compound  space group  case  functional  remark  result
non-crystalline In–Ga–Zn oxide with [In]:[Ga]:[Zn] = 1:2:1  -  In atom (bonded to 6 O; 3.76 Å from the defect) at an O vacancy with one H 3.9 Å away (charge -1; as H on metal; the missing O was bonded to 2 Ga and 1 Zn; the metals nearest to the vacant site are Ga at 1.3 Å, Ga at 2.1 Å, In at 2.1 Å, Ga at 3.3 Å and Ga at 3.4 Å)  r2SCAN  not checked against measurements; a learned potential made the glass; metals trap two of the electrons, and in HSE06 such forms are almost never as stable as charge +1; without the cell's charged background, about 0.2 eV higher per unit of positive charge; with the core hole its sign may differ  initial-state In 1s binding-energy shift (relative to its element's mean in the defect-free film) -0.08 eV; initial-state In 1s binding-energy shift (relative to the same atom without the defect) -0.03 eV
Al(C2H5)3 on Me-amd-precovered Al/Sc-terminated Al3Sc(111) (2.5 Me-amd/nm²)  -  2.03 nm² cell, Me-amd: N,N'-dimethylacetamidinate  rev-vdW-DF2  the layer rearranges into a higher form than its reference, and a lower one may exist  shortest bond from adsorbate Al to surface Al 2.78 Å; shortest bond from adsorbate Al to surface Sc 3.02 Å; shortest bond from adsorbate C to surface Sc 2.42 Å; shortest bond from adsorbate H to surface Sc 2.25 Å; longest Al-C bond length within the adsorbate 2.08 Å; longest C-C bond length within the adsorbate 1.54 Å
initially clean Al(111) with 10.9 Cl atoms added per nm²  -  recoil ejection of AlCl2 from the surface, AlCl2 launched outward along the surface normal with 3.154 eV, all its atoms at one velocity, 2 Al-Cl surface bonds, Al 1.96 Å below the highest atom, 0.83 nm² cell at 0 K, single run, the outgoing fragment being the kicked atoms with any ligands still hanging on, minus any that broke away  r²SCAN molecular dynamics  -  kinetic energy of the departing fragment along the normal (at 666.4 fs) 0.03 eV
zinc(II) oxide  -  Ir(Zn), q = +2, S = 1/2, approximate Cs symmetry  r²SCAN on HSE06 geometries  sensitive to the k-mesh  net spin on all the Ir atoms 0.60 electrons; net spin on all the O atoms 0.36 electrons; net spin on all the Zn atoms 0.05 electrons
a-Si3N4 surface (4.3 NH2 nm⁻², 4.3 NH nm⁻²)  -  band of the antisymmetric Si-C stretch of CH3 bonded to Si (mixed with the rock of CH3 bonded to Si; the lower in wavenumber of 2 such; 2 modes per cell) at the reacting site after the step N-H* + SiMe3(NMe2) → N-SiMe3* + HNMe2, cell area 1.2 nm²  PBEsol  such values missed their lab check in r2SCAN+rVV10; one small patch, and a learned potential made the glass; the product may have lower forms  harmonic wavenumber (intensity-weighted mean) 659 cm-1
single free layer of graphene  -  one impact of a neutral 25 eV F atom, incident along the normal, aimed at a point 0.1 Å from the highest C atom, on a line that passes 0.10 Å from C at the top and 1.36 Å from C at the top, slab at 0 K, depths below the host's highest atom, negative above it  r²SCAN molecular dynamics  one trajectory, not a mean  kinetic energy of the slab (at 63.1 fs) 7.80 eV; kinetic energy of the slab (at 103.6 fs) 12.17 eV; kinetic energy of the slab (at 144.6 fs) 14.20 eV
h-boron nitride  P63/mmc, #194  C(B)-Mg(B) pair, at the measured lattice, charge -1, spin 1/2, about C1 symmetry, nucleus: B with 3 N at 1.44 to 1.46 Å, 2.48 Å from the atom with the most spin  PBEsol on HSE06 geometries  this charge is never the stable one  isotropic ¹¹B hyperfine coupling a 2.78 MHz; axial ¹¹B hyperfine coupling b (A∥ = a + 2b) 2.99 MHz; quadrupole coupling eQVzz/h of ¹¹B 3.07 MHz; net spin on the atom (in its Voronoi cell) 0.044 electrons
aluminum nitride  -  Ti(Al)-Zn(Al) pair, charge -1, spin 1/2, about Cs symmetry, nucleus: Zn with 4 N at 2.00 to 2.05 Å, part of the defect, 2.95 Å from the atom with the most spin  PBEsol on HSE06 geometries  the isotropic part lacks core polarization  isotropic ⁶⁷Zn hyperfine coupling a -0.94 MHz; axial ⁶⁷Zn hyperfine coupling b (A∥ = a + 2b) -0.43 MHz
GaP (space group F-43m) doped with 3.9×10²⁰ cm⁻³ Si occupying 1.56% of the Ga sublattice  -  neutral dopants arranged periodically, fixed undoped r2SCAN cell, without spin-orbit interaction  r2SCAN  the same calculation in HSE06 missed its lab check  theoretical change in the band gap on doping (between the host-like band edges) -0.043 eV
near-interfacial C_i defect in an a-Al2O3/a-InGaZn4O7 stack  -  on the amorphous InGaZn4O7 side of interface 1 at 1.8 Å, 3 O neighbours in the +4 state and 1 O + 2 Zn in the 0 state  r2SCAN  one site in one model; one charge is only metastable; a lower electronic state wasn't relaxed; not converged with the cell's size; its depth differs with its charge; the same calculation in HSE06 missed its lab check  transition level above valence band of amorphous InGaZn4O7 (+2/0) 2.39 eV
silicon  -  Bi(Si)-N(i) pair, charge +1, spin 1/2, about Cs symmetry, nucleus: Bi with 4 Si at 2.64 to 2.77 Å, part of the defect, 3.38 Å from the atom with the most spin  DD-PBE0 on HSE06 geometries  sensitive to the k-mesh  net spin on the atom (in its Voronoi cell) 0.062 electrons
cubic indium(III) oxide  -  N(O)-Zn(In) pair, charge +4, C1 symmetry, local vibrational mode: the 4th highest of 4 found about its light atoms, in a phonon gap  r2SCAN  its lab check passed, but had no case like this; the defect has a further local mode, which wasn't calculated  isotope shift of the harmonic wavenumber (¹⁵N in place of ¹⁴N at the defect's N) -1.2 cm-1